Calculated properties

With v2-sregTM, we obtain for the (311) surface of fcc Ir (Fm-3m) (13.9 Å film) a workfunction of 5.30 eV. As measured, Ir (Fm-3m) has a work function of 5.3 eV (polycrystal, Richardson value with fitted prefactor, thermionic emission).
With DFT (PBEsol), we obtain for a (10-10) slab of V₂Ti (P6₃/mmc) (film thickness 13.0 Å) a workfunction of 4.11 eV.
With r2SCAN meta-GGA, we obtain for a (110) slab of SnNi₂Ti (Fm-3m) (film thickness 6.4 Å) a workfunction of 4.43 eV.
With HSE06 hybrid DFT, we obtain for a (010) slab of Ti₅C₄O (Immm) (film thickness 8.5 Å) a workfunction of 3.36 eV.
Calculations on a (001) slab of CrBr₂ (P4₂/mnm) (film thickness 9.4 Å) with vdW-DF-cx yield a workfunction of 4.90 eV.
Calculations on the (100) surface of BaRhGe3 (I4mm) (11.3 Å film) with DFT (PBEsol) yield a workfunction of 3.65 eV.
Calculations on a (110) slab of NiPtCo₄ (Pmm2) (film thickness 4.1 Å) with HSE06 hybrid DFT (remark: doubtful) yield a workfunction of 4.60 eV.
With GAM, we obtain for a (100) slab of Ga₃NiBa (I4mm) (film thickness 4.4 Å) a workfunction of 2.99 eV.
Calculations on a (100) slab of FeSb₂O₆ (P4₂/mnm) (film thickness 7.0 Å) with DFT-LDA yield a workfunction of 6.07 eV.
With r2SCAN meta-GGA, we obtain for a (0001) film of Pt2Cu (about 13 Å thick) a workfunction of 5.71 eV.
Calculations on the point defect Ge_Bi in a sheet of BiSnSbTe₄ (1/4 substitution) with rVV10 yield a workfunction of 5.21 eV.
Calculations on a (001) slab of Ti₈C₂N (C2/m) (film thickness 9.0 Å) with AM05 yield a workfunction of 3.65 eV.
Calculations on a (110) slab of Heusler GaMnCo₂ (Fm-3m) (film thickness 8.0 Å) with vdW-DF-cx yield a workfunction of 4.60 eV.
With r2SCAN+SOC, we obtain for a (110) slab of AlIn₂Zr₃ (P4/mmm) (film thickness 8.7 Å) a workfunction of 3.86 eV.
With HSE06 hybrid DFT, we obtain for a (110) slab of Y₃Mg₂Ca (P4/mmm) (film thickness 5.3 Å) a workfunction of 3.21 eV.
With DFT (PBEsol), we obtain for a (10-10) slab of Al₃PtTi₂ (P6₃/mmc) (film thickness 8.9 Å) a workfunction of 4.03 eV.
Calculations on a sheet of Nb3Br8 (P-3m1) (1 layer) with HSE06+D3(BJ) yield a workfunction of 4.50 eV.
Calculations on a (001) slab of TaHfGe (P4/nmm) (film thickness 7.4 Å) with r2SCAN+SOC yield a workfunction of 3.03 eV.
Calculations on a (110) slab of Mo₃Nb₅ (P4/mmm) (film thickness 9.1 Å) with r2SCAN meta-GGA yield a workfunction of 4.49 eV.
Calculations on a (10-11) slab of Sn₄AgNi₂ (R-3m) (film thickness 10.9 Å) with BEEF-vdW yield a workfunction of 4.46 eV.
With DFT-LDA, we obtain for a (100) slab of WTi₂Si₂ (P4/mbm) (film thickness 9.7 Å) a workfunction of 4.49 eV.
With DFT-LDA, we obtain for a (100) slab of CuRuCaSi₂ (I-4m2) (film thickness 9.9 Å) a workfunction of 4.23 eV.
Calculations on the (110) surface of Zr2Ta3C5 (I4/mmm) (9.1 Å film) with TASK yield a workfunction of 2.78 eV.
With r2SCAN meta-GGA, we obtain for a (001) slab of Pt₂Ca₅ (C2/c) (film thickness 3.7 Å) a workfunction of 2.75 eV.